{"compound": "Ti5N4", "space_group": "I4/m", "method": "a learned potential, at 300 K with vibrations, on a structure that the potential relaxed and DFT didn't", "volume at 300 K with vibrations by a learned potential [Å³ per atom]": 10.50}